Simulation summary

Crystal, Functional, Remark, Result
BaMg2P2(10-11)/beryllium aluminate (100), r²SCAN+rVV10, -, ideal work of separation (W_sep) 1.66 J m-2; shortest interatomic distance across the interface 1.97 Å; interface dipole potential -0.365 eV
nickel monosilicide (111)/tetragonal germanium dioxide (100), r²SCAN+rVV10, this method failed a lab check: work of separation, ideal work of separation (W_sep) 1.42 J m-2